Computed values

| compound | symmetry | system | method | result |
|---|---|---|---|---|
| TiSnS2Se2 | P-6m2 | at 6 GPa | PBE | density of states at the Fermi level 0.365 states/eV per atom |
| TiV3O6 | R3 | - | PBEsol | density of states at the Fermi level 0.578 states/eV per atom; spin polarisation near the Fermi level 38.21 %; largest spin moment on one atom 1.209 μB |
| fcc germanium | - | - | RPBE | density of states at the Fermi level 0.474 states/eV per atom; mean Fermi velocity 15.47 10⁵ m/s |
| ZrMoP | P-62m | +1.6% (0001) biaxial strain | PBEsol | density of states at the Fermi level 0.428 states/eV per atom; energy relative to the unstrained cell 9.656 meV/atom; mean in-plane stress, positive in tension 6.258 GPa |
| LaAgO<sub>2</sub> | P-6m2 | -3% (0001) biaxial strain | PW91 | density of states at the Fermi level 0.026 states/eV per atom |
| Mo2Co3Ni3 | Pmmm | on the lattice of Fe2Co3Ni3 | PW91 | density of states at the Fermi level 1.139 states/eV per atom |
| CsCu<sub>4</sub>Se<sub>3</sub> | P4/mmm | at the lattice parameters of CsAu<sub>4</sub>Se<sub>3</sub> | RPBE | density of states at the Fermi level 0.478 states/eV per atom |
| GeBiInSe<sub>4</sub> | I-4m2 | - | LDA | density of states at the Fermi level 0.252 states/eV per atom |